First-principles data

O-precovered Ru(0001) (0.25 ML, hcp sites, 2×2), surface Ru atom (bonded to 9 Ru, and to Br of the adsorbate; 1.2 Å below the adsorbate-free surface's top heavy atom; one of 2 alike) beside reacted TiBr4 (split into Br3Ti (on O and Ru) and Br (on Ru)), at a coverage of 0.99/nm² by r2SCAN ΔSCF on r2SCAN+rVV10 geometries (remark: its lab check passed, but had no case like this; other products may be lower) -> Ru 3d5/2 BE (vs. EF, one-point calibration to experiment) 279.57 eV, Ru 3d5/2 BE shift from the substrate signal -0.43 eV, initial-state term of ΔEB(Ru 3d5/2) relative to the substrate line -0.38 eV, final-state contribution to the Ru 3d5/2 core-level shift relative to the substrate peak -0.05 eV
bare Co(0001) surface, Ru atom (bonded to 8 C, and to 3 Co of the surface) of intact adsorbed (benzene)(1,3-cyclohexadiene)ruthenium, at a coverage of 1.19/nm² by RPBE ΔSCF on r2SCAN+rVV10 geometries (remark: its lab check passed, but had no case like this; partly dissociated, with a bond stretched by over 18%; its calibration, in a metal, may not carry over; less sure for a transition metal in a compound) -> Ru 3d5/2 BE (vs. EF, one-point calibration to experiment) 279.90 eV